1. Al2GeTe (I-42d): optPBE-vdW lowest optical phonon at the zone centre (negative if imaginary) 71.89 cm⁻¹
2. Sc2SbTe (P4/mmm): PBEsol lattice constant a 4.107 Å, lattice constant c 5.798 Å, density 5.761 g/cm³, mean distance to the nearest neighbour 2.899 Å
3. RhAl3 (Pm-3n): r²SCAN volume 14.4 Å³ per atom
4. Ru3Zr5 (P4/mmm): HSE06 density of states within about 0.2 eV of the Fermi level 0.512 states/eV per atom
5. PdKRbC2 (P3m1): HSE06 formation energy -0.05 eV per atom
6. ScLuCsF7 (Amm2): SevenNet-0 (machine-learned potential) formation energy -3.82 eV per atom
7. InSc3N4 (Cmmm): PBEsol on HSE06 bands + spin-orbit coupling electron mobility at 300 K (mean over directions) 370.7 cm²/(V s), hole mobility at 300 K (mean over directions) 90.51 cm²/(V s)
8. ZrHfS3Te (P3m1), +1.5% isotropic strain within the (0001) plane: r2SCAN+D3(BJ) density of states within about 0.2 eV of the Fermi level 0.170 states/eV per atom, energy relative to the unstrained cell 4.816 meV/atom, mean in-plane stress, positive in tension 2.088 GPa
9. ZrPd2Au (Fmmm): r²SCAN density of states within about 0.4 eV of the Fermi level 0.321 states/eV per atom
10. Mg4HgSSe4 (R3m): r²SCAN calculated smallest direct gap 1.262 eV
11. InZnZr2Sc8 (I4/mmm): r²SCAN (remark: without LO-TO splitting) highest zone-center phonon frequency 232 cm⁻¹
12. Al5N2P3 (R3m), lattice fixed to that of Al5N2As3: PBEsol lowest optical phonon at the zone centre (negative if imaginary) 77.93 cm⁻¹